Crystal	Case	Theory	Remark	Result
α-cristobalite SiO2(101) surface with 4.9 single silanol groups per nm²	band of the O-H stretch of hydrogen-bonded OH bonded to Si (the higher in wavenumber of 2 such; one mode per cell) at the reacting site after the step Hf-O-H* + SiCl4 → Hf-O-SiCl3* + HCl (earlier: HfCl4 binds at O-H and loses Cl as HCl, then H2O replaces the grafted group's Cl with OH, releasing HCl (three times)), 1.6 nm² surface cell	r2SCAN+rVV10	such values missed their lab check in r2SCAN+rVV10; the product may have lower forms	harmonic wavenumber 3481 cm-1; harmonic wavenumber with D in place of H 2542 cm-1
bare Si(100), with buckled dimers (p(2×2))	band of the skeletal bend at N bonded to two C, Hf and Si (mixed with the skeletal bend at Si bonded to N and three Si; Hf-N stretch of N bonded to two C, Hf and Si; one mode per cell) at the reacting site after the step Hf(NEtMe)4 → Hf(NEtMe)3* + NEtMe*, 1.2 nm² cell	rev-vdW-DF2	the product may have lower forms	harmonic wavenumber 484 cm-1